Calculated properties

PBEsol predicts that Cd2SeTe (space group R3m) (-2.4% biaxial strain in the (0001) plane) has a strain component in the direction normal to (0001) of 2.139 %.
LDA gives rhombohedral Al3As5In2 (space group R3m, no. 160) (+1% biaxial strain in the (0001) plane) a strain component in the direction normal to (0001) of -0.571 %.
PBE predicts that Zn5C2Te (space group P-62m) (-2% biaxial strain in the (0001) plane) has a strain component in the direction normal to (0001) of 0.524 %.
PBE+D3(BJ) predicts that 1T-Se2Sn (-1% biaxial strain in the (0001) plane) has a strain component in the direction normal to (0001) of 1.074 %.
LDA predicts that trigonal Pb3S2Se (space group P-3m1, no. 164) (-0.8% biaxial strain in the (0001) plane) has a strain component in the direction normal to (0001) of 0.932 %.
PBE gives rhombohedral Ge3Si (space group R-3m, no. 166) (+1% biaxial strain in the (0001) plane) a strain component in the direction normal to (0001) of -0.337 %.
PBEsol gives hexagonal Ge3Hf3N8 (space group P-6, no. 174) (-2% biaxial strain in the (0001) plane) a strain component in the direction normal to (0001) of 1.174 %.
PBE gives rhombohedral CaCdGe2Li4 (space group R-3m, no. 166) (-2% biaxial strain in the (0001) plane) a strain component in the direction normal to (0001) of 2.087 %.
PBE+D3(BJ) predicts that WMoS2Se2 (space group P3m1) (+2.4% biaxial strain in the (0001) plane) has a strain component in the direction normal to (0001) of -0.842 %.
PBE+D3(BJ) gives MoSSe (space group P-6m2) (+2.4% biaxial strain in the (0001) plane) a strain component in the direction normal to (0001) of -0.864 %.
PBE predicts that rhombohedral FeO3Ti (space group R3c, no. 161) (+0.5% biaxial strain in the (0001) plane) has a strain component in the direction normal to (0001) of -0.429 %.
PBEsol gives trigonal AsCa2Cl (space group P3m1, no. 156) (+3% biaxial strain in the (0001) plane) a strain component in the direction normal to (0001) of -2.116 %.
PBE gives hexagonal AsTi (space group P63/mmc, no. 194) (-2% biaxial strain in the (0001) plane) a strain component in the direction normal to (0001) of 1.898 %.
PBE predicts that rhombohedral Cd2SSe (space group R-3m, no. 166) (+0.8% biaxial strain in the (0001) plane) has a strain component in the direction normal to (0001) of -0.701 %.
PBEsol predicts that alpha-Si3N4 (space group P31c) (-1.2% biaxial strain in the (0001) plane) has a strain component in the direction normal to (0001) of 0.724 %.
PBE predicts that SrCaNCl (space group R3m) (+3.6% biaxial strain in the (0001) plane) has a strain component in the direction normal to (0001) of -1.873 %.